First-principles data

We ran DFT-PBE on Fe6Co4NiPt in C2/m, No. 12 and found that its average distance between Ni and its 14 nearest neighbours is 2.674 Å and its average distance between Pt and its 14 nearest neighbours is 2.692 Å.